First-principles data

According to r2SCAN+rVV10 with HSE06 band edges, monolayer PdSe2 on Al(111) (remark: the sheet didn't stay whole; this method failed a lab check: a barrier's change between two contacts, against spectra) has an n-SBH of 0.870 eV and a p-SBH of 1.37 eV.